Calculated properties

Cu<sub>2</sub>La<sub>2</sub>O<sub>2</sub>TeSe (P4mm, #99) by DFT (r2SCAN) -> lanthanum 5d occupation number per atom 1.3, band center ε_5d − E<sub>VBM</sub> of occupied La states -4.23 eV, lanthanum 4f occupation number per atom 0.2, band center ε_4f − E<sub>VBM</sub> of occupied La states -3.24 eV, copper 3d occupation number per atom 9.8, band center ε_3d − E<sub>VBM</sub> of occupied Cu states -2.33 eV